First-principles data

Compound; Symmetry; System; Method; Remark; Electron work function [eV]; lab value
Co1 Mo2 S4; No. 12; (001) surface plane, 10.8 Å slab; DFT-PBE; -; 5.15; -
ordered Ta₀.₅Nb₀.₅WMo; No. 38; (010) surface plane, 9.0 Å slab; DFT (LDA); -; 4.86; -
ScCd3; P63/mmc; (0001) surface, 4.9 Å film; optB88-vdW; -; 3.63; -
Ir1 Pt1 Si2; No. 11; (010) surface plane, 5.3 Å slab; DFT-r2SCAN; -; 4.89; -
Li; Fm-3m; (110) surface, 6.1 Å film; DFT-PBE; -; 2.35; Li (phase not stated): work function 2.9 eV (polycrystal, flagged as not well substantiated, field emission)
rocksalt MnO; -; (001) surface plane, 13.3 Å slab; DFT-PBEsol; not the ground state; 3.22; -
Hf1 Se1 Te1; -; nanosheet; RPBE; -; 4.60; -
Ni1 Si2; No. 225; (110) surface plane, 9.6 Å slab; DFT (LDA); -; 4.97; Ni1 Si2 (Fm-3m): work function 5.03 eV
Se6 Sn1 Ta1 Zr1; -; nanosheet; DFT (LDA); -; 5.58; -
Ge2 Rh2 Y1; No. 139; (100) surface plane, 8.2 Å slab; r2SCAN+rVV10; -; 4.29; -
L12 LaPd₃; No. 221; (111) surface plane, 4.8 Å slab; DFT-r2SCAN; -; 3.23; -
Pd2GeSi; Pmn21; (100) surface, 5.2 Å film; DFT-PBE; -; 4.49; -
Nb1 Ni1 Si1; No. 216; (110) surface plane, 4.0 Å slab; DFT-PBEsol; -; 4.40; -
RhSi; -; (010) film, about 9 Å thick, with Ir for the outermost Rh; DFT-r2SCAN; -; 4.77; -
HfSn; -; (11-20) film, about 8 Å thick, with Rh for the outermost Hf; DFT-PBEsol; -; 4.31; -
ThCr2Si2-type BaRh₂As₂; No. 139; (101) surface plane, 11.5 Å slab; DFT (LDA); -; 4.29; -
FePtNi2; Pmmm; (110) surface, 6.2 Å film; DFT (LDA); -; 5.56; -
Cu3 Sn1; No. 194; (0001) surface plane, 8.4 Å slab; r2SCAN+SOC; doubtful: the k-mesh, or the interpolation on it, may be too coarse; 4.58; -
Ni1 Ru1; -; film with its surfaces parallel to the (110) planes, t_film ≈ 9 Å, surface ∥ parent {100}_cubic; DFT-PBEsol; -; 4.97; -
Pd1 Si1; No. 198; (001) surface plane, 4.8 Å slab; DFT-r2SCAN; -; 4.72; -
ordered In₀.₅Ga₀.₅Se; No. 123; (110) surface plane, 8.5 Å slab; DFT-PBEsol; doubtful: the k-mesh, or the interpolation on it, may be too coarse; 4.55; -
ordered In₀.₅Ga₀.₅Sb; No. 8; (010) surface plane, 5.7 Å slab; DFT-PBEsol; -; 4.37; -
C3 Ta2 Zr1; No. 139; (001) surface plane, 20.3 Å slab; DFT-PBEsol; -; 3.74; -
Fe2AsI; -; sheet; DFT-PBE; doubtful; 5.18; -
Ti2CTe2; I4/mmm; sheet, 3 layers; rVV10; -; 4.67; -
HfSnMoS6; -; Sb substituting for Sn in a sheet, 1 in 4; DFT-r2SCAN; doubtful; 5.96; -
NiZnAl4; I422; (100) surface, 15.1 Å film; r2SCAN+rVV10; -; 4.41; -
Ge2 Ru2 Th1; No. 139; (100) surface plane, 4.2 Å slab; r2SCAN+D3(BJ)+SOC; -; 4.46; -
beta-Sn; -; (100) surface plane, 8.9 Å slab; DFT (LDA); -; 4.49; work function 4.4 eV ((100) face)
ordered Zr₀.₂₅Ti₀.₇₅N; No. 123; (110) surface plane, 4.3 Å slab; DFT-PBEsol; -; 2.56; -
Co1 Ru1 Sb2 Si2; No. 160; (11-20) surface plane, 8.3 Å slab; DFT-PBEsol; -; 4.60; -
Al2 Cd1; No. 139; (100) surface plane, 7.6 Å slab; DFT-PBEsol; -; 4.10; -